Calculated properties

polar o-Hf0.5Zr0.5O2 with 3.12% of the cations replaced by Sr and 1.56% of the O sites left vacant as compensation, Zr16Hf15SrO63 SQS (one configuration), (001) film, in-plane strain -1% biaxial, single domain, long axis labelled 1, polarization axis labelled 3 with its sense taken from the fluorite parent by PBEsol (remark: not checked against measurements) → elastic constant C11 393 GPa, elastic constant C22 367 GPa, elastic constant C33 375 GPa, elastic constant C23 130 GPa, elastic constant C13 127 GPa, elastic constant C12 166 GPa
gaseous MnO, name: manganese monoxide by ωB97X-D3(BJ) → Hirshfeld charge on the Mn atom 0.46 e, Hirshfeld charge on the O atom -0.46 e, Hirshfeld spin population on the Mn atom 4.79, Hirshfeld spin population on the O atom 0.20
BaTiO3 (perovskite), film orientation (001), biaxial strain -1%, space group Cm (No. 8), pseudocubic frame with a ≤ b by PBEsol (remark: not checked against measurements; functionals give different space groups; the cell is polar, so this may be a frozen ferroelectric's response) → ionic polarization from formal charges 22.6 μC/cm²
AlH(N(CH3)2)* → AlH* + N(CH3)2* on Al/Co-terminated CoAl(110) by rev-vdW-DF2 (remark: this method puts whole depositions too far uphill) → reaction energy (each species adsorbed separately) 0.76 eV
otherwise H-terminated Si(001)-(2×1), reaction CH3* + H* → CH4(g) (recombinative desorption) at neighbouring atoms of two dimers in one row (Si-CH3 and Si-H), 2.36 nm² surface cell by RPBE//r2SCAN+rVV10 (remark: not checked against measurements; a state with two lone dangling bonds may have a lower, spin-polarized form) → reaction energy (to the separated products) 1.70 eV, reaction energy (to the adsorbed products, before desorption) 1.77 eV, desorption energy of the gaseous product -0.07 eV
reaction NH3* + I* → NH2* + HI* on the Rh(111) surface by rev-vdW-DF2 (remark: this method missed its lab check; only an estimate, as no saddle converged) → activation barrier from the separately adsorbed reactants 2.62 eV
amorphous SiOCN network in which 11% of the atoms are hydrogen (simulation cell Si40O40N18C10H14), reaction Si-C + H2O → Si-OH + H-C of one molecule with one Si-C bond, single representative site, bond length 1.86 Å, nearest neighbors 2 O, 1 N and 1 C for the attacked Si and 2 H and 2 Si for the leaving C, whose other bonds lie at 109°, 110° and 112° to the breaking bond by rev-vdW-DF2 on r2SCAN+rVV10 geometries (remark: barely checked against measurements; the glass is a bond-switching model; probably about 0.2 eV too low, to judge by coupled cluster on molecules) → transition-state energy (relative to the free gas and the empty glass) 1.61 eV, activation barrier (from the molecule's lowest state beside the bond) 2.34 eV
bare W(110) substrate, ordered monolayer of the phosphonic acid C6H7O3P (R-PO(OH)2 → RPO3H* + ½ H2, R = phenyl) by optB88-vdW on rev-vdW-DF2 geometries (remark: this kind of calculation missed its lab check) → packing density with the lowest energy per molecule (out of 3.54, 4.04 and 4.72) 4.72 molecules/nm²